{"compound": "gas-phase dissociative electron attachment e⁻ + BMe2Et → BMeEt + CH3⁻", "method": "B2GP-PLYP-D3(BJ)//ωB97X-D3(BJ)", "remark": "not checked against measurements", "thermochemical onset at 0 K [eV]": 4.35}
{"compound": "ligand redistribution InF3(g) + AlH3(g) → InHF2(g) + AlH2F(g)", "method": "CCSD(T)//ωB97X-D3(BJ)", "remark": "not checked against measurements", "heat of reaction ΔH at 298 K [kJ mol⁻¹]": -172.6}
{"compound": "dissociative electron capture by gaseous ZrCl(NH2)3 to give Zr(NH2)3 + Cl⁻", "method": "PBE0-D3(BJ)//ωB97X-D3(BJ)", "remark": "not checked against measurements", "thermochemical onset at 0 K [eV]": 1.65}
{"compound": "the gas-phase reaction SiCl3(CH2CH2CH3) + SiF(OH)(OSiH3)2 → SiCl2(CH2CH2CH3)(OSiF(OSiH3)2) + HCl", "system": "second reactant: a molecular model of a silanol beside a fluoride; surface modeled: silica", "method": "ωB97X-D3(BJ)", "entropy change of the reaction at 298 K and 1 bar [J/(mol K)]": -69.2, "reaction zero-point energy change ΔE_ZPE [kJ mol⁻¹]": -6.4}
{"compound": "amorphous InGaZnO_x (In/Ga/Zn molar ratio 1/3/6)", "system": "Zn atom (bonded to 3 O; to 4 O without the defect; 1.76 Å from the defect) at an O vacancy (charge 0; the missing O was bonded to 1 In, 2 Ga and 1 Zn; nearest metals Ga at 1.7 Å, Ga at 1.7 Å, Zn at 1.8 Å, In at 2.7 Å and Ga at 3.2 Å)", "method": "r2SCAN", "remark": "not checked against measurements; a learned potential made the glass; with the core hole its sign may differ", "Zn 1s binding energy shift without final-state effects, relative to the Zn average in the defect-free film [eV]": 0.97, "initial-state Zn 1s core-level binding energy shift relative to the same atom in the defect-free structure [eV]": 0.84}
{"compound": "gaseous Mo(iPrCp)H2", "system": "name: dihydrido(isopropylcyclopentadienyl)molybdenum", "method": "PBE0-D3(BJ)//ωB97X-D3(BJ)", "remark": "not checked against measurements", "vertical ionization energy [eV]": 7.53, "adiabatic ionization energy (AIE) including structural rearrangement of the cation [eV]": 6.32, "vertical electron affinity [eV]": 0.72}
{"compound": "Ag_4 on H-terminated Si(100)-(2×1), one H per dimer atom", "system": "most favorable adsorption geometry found, cluster unreacted with the surface", "method": "r2SCAN+rVV10", "remark": "this method missed its lab check; rests on an intact structure that is metastable against reacting with the surface; the flat form isn't level", "binding energy per atom relative to isolated adatoms (positive = bound) [eV]": 0.61, "energy required to detach a single atom from the cluster onto the bare surface as an isolated adatom [eV]": 1.11, "excess energy per atom relative to the bulk metal [eV]": 1.36, "average energy per atom needed to remove all atoms of the cluster from the surface to vacuum as free atoms [eV]": 1.81, "energy required to break up into separate 2- and 2-atom clusters on the surface [eV]": 0.87}
{"compound": "fcc Rh(111) / 4 atomic planes of Mo2N (fcc metal with ordered N in half of its octahedral holes)(001) / fcc Rh(111) junction", "system": "stack listed bottom to top, 15:5:15 surface unit cells, maximum strain 2.5%, twist between close-packed rows of successive crystals 4° then 4°, leads twinned", "method": "RPBE", "remark": "the same calculation in r2SCAN missed its lab check; an idealized interface", "thermodynamic work of adhesion, upper rhodium on Mo2N [J m-2]": 2.77}
{"compound": "amorphous InGaZnO4 of low density (4.75 g/cm³)", "system": "O atom (bonded to 1 Ga and 2 Zn; 3.70 Å from the defect) at an O vacancy (charge 0; the missing O was bonded to 1 In and 2 Ga; nearest metals Ga at 1.5 Å, In at 1.9 Å, Ga at 2.7 Å, Zn at 3.2 Å and Zn at 3.3 Å)", "method": "r2SCAN", "remark": "not checked against measurements; a learned potential made the glass; with the core hole its sign may differ", "O 1s binding energy shift without final-state effects, relative to the O average in the defect-free film [eV]": 0.51, "initial-state O 1s core-level binding energy shift relative to the same atom in the defect-free structure [eV]": -0.07}
{"compound": "HCl-adsorbed MgO(100) (surface density 5.7 HCl nm⁻², no preadsorbed species)", "system": "surface unit cell of 1.41 nm²", "method": "r2SCAN+rVV10", "remark": "a rebuilt layer, which a real surface needn't reach; from a provisional projection", "ICOHP_avg,before of retained O–Mg back bonds for surface O that ends up bonded to 1 added H [eV]": -1.45, "mean ICOHP of the intact O–Mg back bonds after modification, for surface O bonded to 1 added H [eV]": -1.13}
{"compound": "Ir(111) with its terrace covered by 1.0 F per nm²", "system": "etch step *IrF4 + *F → IrF5(g) (the Ir is an adatom, and takes F from the terrace), surface unit cell of 1.02 nm²", "method": "r2SCAN+rVV10", "remark": "other bonds change too; the open-shell product is less sure", "zero-point contribution to ΔE_rxn to the separated products [eV]": -0.01}
{"compound": "the reaction Mo((CH3)3CN)(N(CH3)2)2* → Mo(N(CH3)2)2* + (CH3)3CN* on Si-terminated tetragonal MoSi2(112)", "method": "harmonic transition-state theory on RPBE//rev-vdW-DF2", "remark": "the barrier may be far too high, as the path may not begin at the reactant's lowest pose", "log10 of the rate constant of the forward reaction in s⁻¹ at 200 °C": 1.5, "log10 of the rate constant of the forward reaction in s⁻¹ at 300 °C": 3.5, "log10 of the rate constant of the forward reaction in s⁻¹ at 400 °C": 4.9, "log10(k_rev/s⁻¹) at 300 °C, per site at unit coverages": -2.1}